Simulation summary

Cs2S3 (space group Cmc21) was studied in HSE06, where its computed energy band gap equals 2.46 eV.
Cs8In2O7 (space group P21/c) was studied in HSE06, where its computed energy band gap equals 3.27 eV.
Within evGW0, Sb2Te2S (space group R-3m) is found to have a computed energy band gap of 0.51 eV.
CuAl5Se8 (space group F-43m) was studied in HSE06, where its computed energy band gap equals 1.62 eV.
Within DD-r2SCANH with spin-orbit coupling, Ba3W2O9 (space group R-3m) is found to have a computed energy band gap of 4.88 eV.
Within DD-r2SCANH with spin-orbit coupling, BiSb3S6 (space group P21/m) is found to have a computed energy band gap of 1.26 eV.
Within HSE06, DyAsTe (space group Pnma) (remark: 4f levels left out) is found to have a computed energy band gap of 0.53 eV.
AgGaTeSe (space group I212121) was studied in r2SCAN+rVV10, where its computed energy band gap equals 0.81 eV.